Simulation summary

[r²SCAN-D4//PBE0-D3(BJ)] the gas-phase reaction Y(iPr-amd)3 + H2O → Y(OH)(iPr-amd)2 + HiPr-amd, iPr-amd: N,N'-diisopropylacetamidinato (remark: not checked against measurements): ΔH(298 K) of reaction = 43.9 kJ mol⁻¹
[ωB97M-V//PBE0-D3(BJ)] the gas-phase reaction Mo((CH3)3CN)2(N(CH3)2)2 → Mo((CH3)3CN)2(CH3NCH2) + HN(CH3)2 (remark: not checked against measurements): enthalpy change for the reaction at 298 K = 210.8 kJ mol⁻¹
[r²SCAN-D4//PBE0-D3(BJ)] gas-phase reaction BCl3 → BCl2 + Cl (remark: not checked against measurements): enthalpy change for the reaction at 298 K = 481.4 kJ mol⁻¹
[r²SCAN+rVV10//PBE0-D3(BJ)] gas-phase reaction AlH(CH3)2 → AlH(CH3) + CH3 (remark: not checked against measurements): enthalpy change for the reaction at 298 K = 320.1 kJ mol⁻¹
[PW6B95-D3(BJ)//ωB97X-D3(BJ)] the gas-phase protolysis Zn(C2H5)2 + (CH3)2NNH2 → Zn(CH3N(CH3)NH)(C2H5) + C2H6: molar reaction enthalpy ΔrH at T = 298 K = -51.1 kJ mol⁻¹
[ωB97M-V//ωB97X-D3(BJ)] the gas-phase reaction MoOF4 + Si(OH)3(Si(OH)3) → MoO(Si(OH)3)F3 + SiF(OH)3, second reactant: a molecular model of an oxygen vacancy, which is an Si-Si bond; surface modeled: silica (remark: not checked against measurements): molar reaction enthalpy ΔrH at T = 298 K = -97.5 kJ mol⁻¹, free enthalpy of reaction ΔrG at 100 °C and 1 bar = -107.4 kJ mol⁻¹, free enthalpy of reaction ΔrG at 200 °C and 1 bar = -110.2 kJ mol⁻¹, free enthalpy of reaction ΔrG at 300 °C and 1 bar = -113.1 kJ mol⁻¹, free enthalpy of reaction ΔrG at 400 °C and 1 bar = -115.9 kJ mol⁻¹
[PBE0-D3(BJ)//ωB97X-D3(BJ)] Pt(CH2CHCH2)2 + CH3OH → Pt(CH2CHCH2)(CH3O) + CH3CHCH2 (gas-phase protonolysis) (remark: the same calculation in ωB97M-V missed its lab check on transition metals' reaction enthalpies): molar reaction enthalpy ΔrH at T = 298 K = 72.4 kJ mol⁻¹
[PBE0-D3(BJ)] gas-phase reaction ZrCl4 + H2O → ZrCl3(OH) + HCl (remark: not checked against measurements): ΔH(298 K) of reaction = 16.9 kJ mol⁻¹, ΔrS(298 K, 1 bar) = 16 J/(mol K)
[PBE0-D3(BJ)//ωB97X-D3(BJ)] vapor-phase conversion of TiF4 and SiCl4 into TiClF3 and SiCl3F by exchange of ligands (remark: not checked against measurements): molar reaction enthalpy ΔrH at T = 298 K = -20.4 kJ mol⁻¹
[r²SCAN-D4//ωB97X-D3(BJ)] gas-phase silylation Ti(N(CH3)2)2Cl2 + SiH4 → Ti(N(CH3)2)(SiH3)Cl2 + HN(CH3)2 (remark: not checked against measurements): molar reaction enthalpy ΔrH at T = 298 K = 122.5 kJ mol⁻¹
[PBE0-D3(BJ)] gas-phase reaction Hf(iPr)(OMe)3 → HfH(OMe)3 + propene (remark: not checked against measurements): ΔH(298 K) of reaction = 110.1 kJ mol⁻¹, ΔrS(298 K, 1 bar) = 158 J/(mol K)
[r²SCAN+rVV10//PBE0-D3(BJ)] the gas-phase reaction CH3C(O)CHCCH2 → CH2CCHCO + CH3 (remark: not checked against measurements): enthalpy change for the reaction at 298 K = 335.1 kJ mol⁻¹
[r²SCAN-D4//PBE0-D3(BJ)] the gas-phase reaction Ti(OiPr)4 + NH3 → Ti(NH2)(OiPr)3 + iPrOH (remark: not checked against measurements): ΔH(298 K) of reaction = 76.8 kJ mol⁻¹
[RPBE//PBE0-D3(BJ)] gas-phase reaction Al(CH3CH(CH2)CH3)Br2 → AlHBr2 + CH3C(CH2)CH3 (remark: the same calculation in ωB97M-V missed its lab check): enthalpy change for the reaction at 298 K = 78.0 kJ mol⁻¹
[CCSD(T)//ωB97X-D3(BJ)] gas-phase silyl group transfer between SiCl(CH3)3 and Si2H6 producing CH3Si(CH3)2SiH3 and SiH3Cl (remark: not checked against measurements): molar reaction enthalpy ΔrH at T = 298 K = 30.1 kJ mol⁻¹
[ωB97M(2)//PBE0-D3(BJ)] gas-phase reaction CH3CH(CH3)CHC(CH3)CH3 → CH3C(CH3)CC(CH3)CH3 + H2 (remark: not checked against measurements): enthalpy change for the reaction at 298 K = 161.6 kJ mol⁻¹
[ωB97M-V//PBE0-D3(BJ)] gas-phase reaction Si(NMe2)3(NiPr2) → Si(NHiPr)(NMe2)3 + propene (remark: not checked against measurements): ΔH(298 K) of reaction = 50.3 kJ mol⁻¹, reaction Gibbs free energy at 298 K and 1 bar = -12 kJ mol⁻¹, reaction Gibbs free energy at 500 K and 1 bar = -53 kJ mol⁻¹, reaction Gibbs free energy at 700 K and 1 bar = -93 kJ mol⁻¹
[PW6B95-D3(BJ)//ωB97X-D3(BJ)] gas-phase oxygen transfer Ir(EtCp) + N2O → IrO(EtCp) + N2 (remark: the same calculation in ωB97M-V missed its lab check on transition metals' reaction enthalpies; strong spin-orbit coupling is left out): molar reaction enthalpy ΔrH at T = 298 K = -469.6 kJ mol⁻¹
[CCSD(T)//PBE0-D3(BJ)] gas-phase reaction Si(NMe2)4 → SiH(NMe2)3 + MeN=CH2 (remark: not checked against measurements): ΔH(298 K) of reaction = 161.2 kJ mol⁻¹
[r²SCAN-D4//ωB97X-D3(BJ)] the gas-phase ligand exchange SiH3N(CH3)2 + BH3 → SiH4 + BH2N(CH3)2 (remark: not checked against measurements): molar reaction enthalpy ΔrH at T = 298 K = -128.7 kJ mol⁻¹
[r²SCAN-D4//ωB97X-D3(BJ)] gas-phase insertion reaction of SiH2 with MoCl4 giving Mo(SiH2Cl)Cl3 (remark: the same calculation in ωB97M-V missed its lab check on transition metals' reaction enthalpies): molar reaction enthalpy ΔrH at T = 298 K = -252.9 kJ mol⁻¹
[ωB97M(2)//PBE0-D3(BJ)] the gas-phase reaction Al(CH2CHCH2)(N(CH3)2)2 → AlH(CH2CHCH2)(N(CH3)2) + CH3NCH2 (remark: not checked against measurements): enthalpy change for the reaction at 298 K = 166.3 kJ mol⁻¹
[PBE0-D3(BJ)] gas-phase reaction Ir(EtCp)(cod) + HF → IrF(cod) + EtCpH, cod: 1,5-cyclooctadiene (remark: not checked against measurements): ΔH(298 K) of reaction = 186.7 kJ mol⁻¹, ΔrS(298 K, 1 bar) = 64 J/(mol K)
[ωB97M-V//PBE0-D3(BJ)] the gas-phase reaction In(OiPr)3 → InH(OiPr)2 + Me2CO (remark: not checked against measurements): ΔH(298 K) of reaction = 68.5 kJ mol⁻¹, reaction Gibbs free energy at 298 K and 1 bar = 6 kJ mol⁻¹, reaction Gibbs free energy at 500 K and 1 bar = -39 kJ mol⁻¹, reaction Gibbs free energy at 700 K and 1 bar = -83 kJ mol⁻¹
[r²SCAN-D4//PBE0-D3(BJ)] gas-phase reaction Hf(nBu)Cl3 → HfHCl3 + C4H8, C4H8: 1-butene (remark: not checked against measurements): ΔH(298 K) of reaction = 137.2 kJ mol⁻¹
[r²SCAN-D4//ωB97X-D3(BJ)] gas-phase reaction Al(CH3CH(CH3)O)(CH3)2 + Si(NH2)4 → Al(CH3CH(CH3)O)(CH3)(NH2) + Si(CH3)(NH2)3, second reactant: a molecular model of an amino group; surface modeled: silicon nitride (remark: not checked against measurements; the pair has a much lower bound form, so the molecule may stay on the site instead): molar reaction enthalpy ΔrH at T = 298 K = -20.8 kJ mol⁻¹
[rev-vdW-DF2//PBE0-D3(BJ)] gas-phase reaction MoOBr → MoO + Br (remark: not checked against measurements): enthalpy change for the reaction at 298 K = 408.7 kJ mol⁻¹
[ωB97M(2)//PBE0-D3(BJ)] the gas-phase reaction Mg(OMe)2 + NH3 → Mg(NH2)(OMe) + MeOH (remark: not checked against measurements): ΔH(298 K) of reaction = 56.2 kJ mol⁻¹
[rev-vdW-DF2//PBE0-D3(BJ)] gas-phase reaction Rh(hfac)(CO)2 → Rh(CO)2 + hfac, hfac: hexafluoroacetylacetonate (remark: not checked against measurements): enthalpy change for the reaction at 298 K = 433.3 kJ mol⁻¹
[PBE0-D3(BJ)] gas-phase reaction Rh(EtCp)(cod) → Rh(EtCp) + cod, cod: 1,5-cyclooctadiene (remark: not checked against measurements): enthalpy change for the reaction at 298 K = 359.9 kJ mol⁻¹, entropy change of the reaction at 298 K and 1 bar = 235 J/(mol K)
[PBE0-D3(BJ)] gas-phase reaction AlH2(CH3) → AlH(CH3) + H (remark: not checked against measurements): enthalpy change for the reaction at 298 K = 334.2 kJ mol⁻¹, entropy change of the reaction at 298 K and 1 bar = 110 J/(mol K)
[PBE0-D3(BJ)//ωB97X-D3(BJ)] the gas-phase oxidative addition Ir(hfac)(CO) + NH3 → IrH(hfac)(NH2)(CO), hfac: hexafluoroacetylacetonate (remark: the same calculation in ωB97M-V missed its lab check on transition metals' reaction enthalpies; a species has a lower, rearranged form): molar reaction enthalpy ΔrH at T = 298 K = -139.7 kJ mol⁻¹